{"compound": "bare AlAs(110)", "system": "reaction H2Se(g) → SeH* + H* (dissociative adsorption; SeH goes to the Al atom and H to the As atom) at two bonded surface atoms (bare Al and bare As), 1.36 nm² surface cell", "method": "r²SCAN+rVV10", "remark": "charges from the smooth valence density", "total Bader charge of the atoms that came from the gas (at the transition state) [e]": -0.39, "total Bader charge of the atoms that came from the gas (with the products adsorbed) [e]": -0.91}
{"compound": "an Al vacancy near the interface of pseudomorphic Al0.5Ga0.5N on GaN(0001)", "system": "1.6 Å into the Al0.5Ga0.5N from interface 1, the Ga face, (0001), of GaN against Al0.5Ga0.5N, at a site bonded to 4 N", "method": "HSE", "remark": "one site in one model; the defect moves or rebonds away from this site", "net spin moment (charge state +2) [μB]": 1, "shortest distance across the vacancy, N-N (charge state +2) [Å]": 1.42, "largest Hirshfeld spin of one atom, on N (charge state +2) [μB]": 0.58}
{"compound": "gas-phase ligand-exchange reaction TiH3F + BH3 → TiH4 + BH2F", "method": "collision-limit rate theory on PW6B95-D3(BJ)//ωB97X-D3(BJ)", "remark": "not checked against measurements; no saddle was found, and the real rate may be far lower; the pair may be trapped as a complex", "log10 of an upper bound on the rate constant in cm³ molecule⁻¹ s⁻¹ (100 °C, high-pressure limit)": -22.2, "log10 of an upper bound on the rate constant in cm³ molecule⁻¹ s⁻¹ (200 °C, high-pressure limit)": -19.4, "log10 of an upper bound on the rate constant in cm³ molecule⁻¹ s⁻¹ (300 °C, high-pressure limit)": -17.6, "log10 of an upper bound on the rate constant in cm³ molecule⁻¹ s⁻¹ (400 °C, high-pressure limit)": -16.3}
{"compound": "gas-phase ion-pair formation e⁻ + ScH(iPr)2 → Sc(iPr)2⁺ (rearranged) + H⁻ + e⁻", "method": "CCSD(T)//ωB97X-D3(BJ)", "remark": "not checked against measurements", "thermochemical threshold energy at 0 K [eV]": 7.43}
{"compound": "loss of one H atom from adsorbed N2H4 to the Ir(211) surface, leaving NH2NH* and H*, at a CH2CHCH2 precoverage of 1.8 per nm²", "system": "1.09 nm² surface supercell", "method": "rev-vdW-DF2", "N-H distance in the transition state (breaking bond) [Å]": 1.48, "magnitude of the transition state's imaginary frequency (rigid slab) [cm-1]": 1046, "net Bader charge on the adsorbate in the transition state [e]": 0.03, "zero-point correction to the forward barrier [eV]": -0.22}
{"compound": "Mg/Zr co-substituted wurtzite GaN with cation-site fractions of 16.7% Mg and 16.7% Zr", "system": "(0001) film, +2% biaxial strain, Ga32Mg8Zr8N48 SQS cell, homogeneous polarization switching via the h-BN-like structure", "method": "HSE06 on r²SCAN+rVV10 geometries", "remark": "not checked against measurements", "switching barrier [meV per formula unit]": 246.5}
{"compound": "breaking of the silicon-silicon bond in SiF3-Si(OH)3 (a molecular model of silicon) by the F⁻ ion in water", "system": "3 extra explicit H2O, [etchant] = 1 M, associative pathway", "method": "LC-ωPBE-D3(BJ)/SMD//B3LYP-D4", "remark": "this method missed its lab check", "Gibbs energy of the first transition state relative to the separated reactants (Si-F forms, 25 °C) [kJ/mol]": 9.2, "Gibbs energy of the first intermediate relative to the separated reactants (adduct, 25 °C) [kJ/mol]": -28.8, "Gibbs energy of the second transition state relative to the separated reactants (Si-O forms and H transfer, 25 °C) [kJ/mol]": 38.2, "Gibbs energy of the second intermediate relative to the separated reactants (adduct, 25 °C) [kJ/mol]": 35.9, "Gibbs energy of the third transition state relative to the separated reactants (Si-Si breaks, 25 °C) [kJ/mol]": 87.0, "Gibbs energy of the third intermediate relative to the separated reactants (with the bond broken and a new group on the center, 25 °C) [kJ/mol]": 61.9}
{"compound": "amorphous indium gallium zinc oxide with an atomic ratio of In:Ga:Zn = 1:4:1", "system": "O atom (neighbours Ga at 1.86 Å (which has 5 O), Ga at 1.87 Å (5 O), Ga at 1.94 Å (5 O); 2.64 Å from the defect) at an O vacancy (charge 0; the missing O was bonded to 1 In, 1 Ga and 1 Zn; nearest metals In at 2.3 Å, Zn at 2.3 Å, Ga at 2.6 Å, Ga at 2.6 Å and Zn at 3.2 Å)", "method": "r²SCAN", "remark": "such values missed their lab check; a learned potential made the glass; it may ionize in a larger cell; includes a lasting rearrangement of the glass; the sign means little, as η is near 1", "quadrupole coupling C_Q of ¹⁷O [MHz]": -3.84, "field-gradient asymmetry η": 0.91}
{"compound": "gaseous Sb(vinyl)3", "system": "name: trivinylantimony", "method": "G0W0@ωB97X-D3(BJ)//ωB97X-D3(BJ)", "binding energy of occupied level 1 (counted from the highest, with levels of like energy grouped) [eV]": 8.7}
{"compound": "PdSi", "space_group": "Pnma, #62", "system": "freestanding 1.21-nm-thick (010)-oriented thin film, conduction along [100] at 300 K, 7 atomic planes thick", "method": "RPBE on rescaled r²SCAN geometries", "remark": "not checked against measurements", "ballistic conductance per width [G₀/nm]": 8.05, "ballistic conductance per cross-sectional area [×10¹⁵ S/m²]": 0.511, "ratio to the bulk's ballistic conductance per area": 0.879, "ratio to the bulk's conductivity (at the same constant relaxation time)": 0.552}
{"compound": "solid Ga2(C11H23NO3)2(Me)2 (C11H23NO3 has SMILES COCCN(CC(C)(C)[O-])CC(C)(C)[O-])", "system": "molecular crystal, space group P-1, 1 formula unit per primitive cell, hypothetical packing copied from the Al analogue", "method": "rev-vdW-DF2", "remark": "this method missed its lab check on differences between like compounds; melting and decomposition are ignored; this method overstates metal-organics' vapor pressures, on average over tenfold; this functional's sublimation energies depend on the pseudopotentials", "log10 of the vapor pressure in Pa (25 °C)": -9.0, "log10 of the vapor pressure in Pa (175 °C)": 0.0, "log10 of the vapor pressure in Pa (225 °C)": 1.9, "log10 of the vapor pressure in Pa (275 °C)": 3.4, "sublimation temperature at a vapor pressure of 1 Torr [K]": 506}
{"compound": "missing indium atom near the interface of In0.5Ga0.5As coherently grown on InP(001)", "system": "8.1 Å into the In0.5Ga0.5As from interface 1, site bonded to 4 As", "method": "HSE", "remark": "one site in one model; one charge is only metastable; the defect moves or rebonds away from this site; not converged with the cell's size; this method missed its lab check", "transition level above valence band of In0.5Ga0.5As (+2/+1) [eV]": -0.20, "transition level below conduction band of In0.5Ga0.5As (+2/+1) [eV]": 0.71, "transition level above valence band of InP (+2/+1) [eV]": 0.27, "transition level below conduction band of InP (+2/+1) [eV]": 1.05, "transition level above valence band of In0.5Ga0.5As (+1/0) [eV]": 0.79, "transition level below conduction band of In0.5Ga0.5As (+1/0) [eV]": -0.27}
{"compound": "reaction Cu(P(CH3)3)Cp(g) + 5/18 Al(C2H5)3(g) → Cu(s) + 5/18 Al(C2H5)2Cp(g) + 5/6 CpH(g) + P(CH3)3(g)", "method": "r²SCAN+rVV10//rev-vdW-DF2", "remark": "this method missed its lab check, putting depositions too far uphill", "electronic reaction energy [eV]": -0.11, "reaction free energy with each gas at 1 bar (200 °C) [eV]": -0.65, "reaction free energy with each gas at 1 bar (300 °C) [eV]": -0.74, "reaction free energy with each gas at 1 bar (400 °C) [eV]": -0.84}
{"compound": "amorphous indium gallium zinc oxide with an atomic ratio of In:Ga:Zn = 10:1:1", "system": "O atom (bonded to 3 In and 1 Ga; 2.80 Å from the defect) at an O vacancy (charge 0; the missing O was bonded to 3 In and 1 Ga; nearest metals Ga at 1.5 Å, In at 2.2 Å, In at 2.2 Å, In at 2.8 Å and In at 3.6 Å)", "method": "HSE06 on r²SCAN geometries", "remark": "such values missed their lab check; a learned potential made the glass; the structure isn't a minimum in HSE06; includes a lasting rearrangement of the glass", "quadrupole coupling C_Q of ¹⁷O [MHz]": 2.32}
{"compound": "vacant O site in amorphous In–Sn–Zn oxide (In:Sn:Zn = 4:1:1)", "system": "mean over sites, Fermi level at the conduction band minimum, against ½O2", "method": "HSE", "remark": "a learned potential made the glass; not checked against measurements", "formation energy (charge +2) [eV]": 1.83}
{"compound": "amorphous In-Zn mixed oxide with a molar In-to-Zn ratio of 1:1", "system": "O atom (bonded to 3 In and 1 Zn; 2.92 Å from the defect) at an O vacancy holding one H (charge +1; as H on metal; the missing O was bonded to 2 In and 2 Zn; nearest metals Zn at 1.9 Å, In at 2.1 Å, Zn at 2.6 Å, In at 3.0 Å and In at 3.6 Å)", "method": "LAK on r²SCAN geometries", "remark": "such values missed their lab check; a learned potential made the glass", "quadrupole coupling C_Q of ¹⁷O [MHz]": -3.27}
{"compound": "Al(CH3)2Cl + HN(CH3)2 → Al(N(CH3)2)(CH3)Cl + CH4 (protonolysis, gas phase)", "method": "transition-state theory with Eckart tunneling on ωB97M-V//ωB97X-D3(BJ)", "remark": "this method missed its lab check on rates", "log10 of the rate constant in cm³ molecule⁻¹ s⁻¹ (100 °C, high-pressure limit)": -16.4, "log10 of the rate constant in cm³ molecule⁻¹ s⁻¹ (200 °C, high-pressure limit)": -16.1, "log10 of the rate constant in cm³ molecule⁻¹ s⁻¹ (300 °C, high-pressure limit)": -15.8, "log10 of the rate constant in cm³ molecule⁻¹ s⁻¹ (400 °C, high-pressure limit)": -15.6}
{"compound": "bare amorphous InGaZnO4", "system": "one impact of a neutral 15 eV Ar atom, incident along the normal, on a line that passes 0.86 Å from O 2.0 Å below the top and 1.02 Å from Zn 2.0 Å below the top, slab at 0 K, at the moment of the greatest force on the projectile", "method": "r²SCAN molecular dynamics", "remark": "one trajectory, not a mean; a learned potential made the glass", "force on the projectile [eV/Å]": 27.1, "distance from the projectile to the nearest Zn atom [Å]": 1.66, "depth of the projectile (below the host's highest atom, negative above it) [Å]": 0.79}
{"compound": "sulfur interstitial in the subsurface region of Pd(111)", "system": "S in its lowest-energy position at depths up to 2.15 Å, 1.7 atoms nm⁻²", "method": "rev-vdW-DF2", "remark": "a host atom moved far off its site", "height of S above the clean surface's top atoms [Å]": -0.37, "distance from S to the nearest Pd [Å]": 2.16, "Bader charge of S [e]": -0.06}
{"compound": "interstitial-type O defect near the boundary of non-crystalline Al2O3 on non-crystalline InGaZnO4", "system": "d = 6.0 Å from interface 2 into the a-InGaZnO4, bonded to 2 O (charge +2), bonded to 1 Ga, 3 In and 1 Zn (charge -2)", "method": "TASK", "remark": "one site in one model; shallow levels aren't counted; includes a wider rearrangement of the stack; the defect moves or rebonds away from this site", "stable charge with the Fermi level at the VBM of amorphous InGaZnO4 [e]": 1, "stable charge with the Fermi level at the CBM of amorphous InGaZnO4 [e]": -2}
{"compound": "I* on Br-precovered, Si-terminated tetragonal MoSi2(112) (6.5 Br/nm²)", "system": "1.24 nm² surface supercell", "method": "rev-vdW-DF2", "remark": "the surface itself rearranges; the layer has a lower arrangement that the search missed", "shortest bond from adsorbate I to surface Si [Å]": 2.55, "shortest bond from adsorbate I to surface Mo [Å]": 2.85}
{"compound": "reactant complex of the gas-phase ligand exchange Cu(acac)2 + BCl3 → Cu(acac)Cl + BCl2OC(CH3)(CHC(CH3)(O))", "system": "doublet; acac: acetylacetonate", "method": "PBE0-D3(BJ)//ωB97X-D3(BJ)", "remark": "not checked against measurements", "enthalpy at 298 K relative to the separated reactants [kJ/mol]": -66.2}
{"compound": "excess Y atom in non-crystalline W50Si20N30", "system": "seeded in the largest open-volume sites and relaxed, site-averaged", "method": "r²SCAN", "remark": "a learned potential made the glass", "Bader charge of Y (at the easiest hop's saddle) [e]": 1.71, "Bader volume of Y (at the easiest hop's saddle) [Å³]": 13.8, "magnetic moment of Y (at the easiest hop's saddle) [μB]": 0, "distance from Y to its nearest atom (at the easiest hop's saddle) [Å]": 2.22}
{"compound": "monoclinic HfO2", "space_group": "P21/c", "system": "Y on Hf's site next to interstitial Li, charge -1, spin 1/2, about C1 symmetry, nucleus: O with 4 Hf at 2.11 to 2.25 Å, 2.14 Å from the atom with the most spin", "method": "HSE", "remark": "this charge is never the stable one", "principal ¹⁷O hyperfine value (smallest in size) [MHz]": 2.48, "principal ¹⁷O hyperfine value (middle in size) [MHz]": 4.13, "principal ¹⁷O hyperfine value (largest in size) [MHz]": -17.7, "core-polarization part of the isotropic ¹⁷O hyperfine coupling [MHz]": 3.94}
{"compound": "hexagonal GaN", "system": "nearest-neighbor Ge_Ga–Mn_Ga pair, charge 0, spin 5/2, about C1 symmetry, nucleus: Ge with 4 N at 1.83 to 1.89 Å, part of the defect, 3.21 Å from the atom with the most spin", "method": "DD-PBE0 on HSE06 geometries", "remark": "the isotropic part lacks core polarization", "isotropic ⁷³Ge hyperfine coupling a [MHz]": -1.90, "axial ⁷³Ge hyperfine coupling b (A∥ = a + 2b) [MHz]": -0.08}
{"compound": "amorphous In-Zn mixed oxide with a molar In-to-Zn ratio of 2:1", "system": "O atom (bonded to 2 In and 2 Zn at 2.03 to 2.22 Å), non-defective cell, melt-quench realization 8", "method": "r²SCAN with semicore states", "remark": "such values missed their lab check; a learned potential made the glass", "quadrupole coupling C_Q of ¹⁷O [MHz]": -1.97}
{"compound": "hydroxylated α-Al2O3(0001) with 15.3 bridging OH/nm²", "system": "reaction O-H* + Ta(NtBu)(NEt2)3 → O-Ta(NtBu)(NEt2)2* + HNEt2 (first ligand exchange), surface cell area 1.37 nm²", "method": "HSE06-D3(BJ)//r²SCAN+rVV10", "remark": "r2SCAN+rVV10 missed its lab check on barriers; includes a rearrangement after desorption", "overall barrier (largest rise from any state to a later one, desorption included) [eV]": 1.08}
{"compound": "an O vacancy near the interface of SiO2 on GaN(1-100)", "system": "5.4 Å into the amorphous SiO2 from interface 1, at a site bonded to 2 Si", "method": "HSE", "remark": "one site in one model; a metastable level; this method missed its lab check", "vertical level above valence band of GaN (charge +1 to 0) [eV]": 2.21, "relaxation energy after the vertical transition (charge +1 to 0) [eV]": 2.07, "mass-weighted displacement ΔQ between the charge states (+1/0) [amu^½ Å]": 2.3}
{"compound": "PtAl2", "space_group": "Fm-3m, #225", "system": "hafnium diffusion via vacancies, on the Al sublattice, in a pair with one Al vacancy", "method": "optB86b-vdW on r²SCAN geometries", "remark": "not checked against measurements; activation energies built on it missed their lab check", "migration barrier (in all three dimensions) [eV]": 0.98, "top of the highest hop in which the guest moves (above the lowest guest-vacancy pair) [eV]": 0.79}
{"compound": "amorphous SiO2 surface bearing 4.1 OH groups per nm²", "system": "reaction O-H* + O-Cu(dmap)* → (O)2Cu* + Hdmap (later ligand exchange; following O-H* + Cu(dmap)2 → O-Cu(dmap)* + Hdmap; the grafted Cu is bonded to one O of the surface; dmap = 1-dimethylamino-2-propoxo), surface cell area 1.45 nm²", "method": "r²SCAN+rVV10", "remark": "not checked against measurements; may be largely strain; one patch of a glass that a learned potential made", "reaction energy (to the separated products) [eV]": 2.58, "reaction energy (to the adsorbed products, before desorption) [eV]": -0.26, "desorption energy of the gaseous product [eV]": 2.83}
{"compound": "an O vacancy with added 2 F near the interface of HfO2 on GaN(0001)", "system": "0.8 Å into the amorphous HfO2 from interface 1, the Ga face, (0001), of GaN against HfO2", "method": "HSE", "remark": "one site in one model; includes a wider rearrangement of the stack; not checked against measurements", "binding energy (positive if bound) relative to 2 separate atoms of interstitial F 4.2 Å into the amorphous HfO2 (Fermi level at the CBM of GaN) [eV]": 0.69}
{"compound": "H3PO4-promoted hydrolytic cleavage of the Si–O bond of SiF3-OSi(NH2)3 (a cluster representing silicon oxynitride) in water", "system": "3 extra explicit H2O, [etchant] = 1 M, associative pathway", "method": "PBE0-D3(BJ)/SMD//B3LYP-D4", "remark": "this method missed its lab check; another of the molecules may react from a side branch more easily", "Gibbs energy barrier at 25 °C (largest rise from the reactants or any minimum reached first, even off the path) [kJ/mol]": 40.6, "log10 of the Eyring rate per bond in s⁻¹ (25 °C, 1 mol/L of etchant)": 5.7}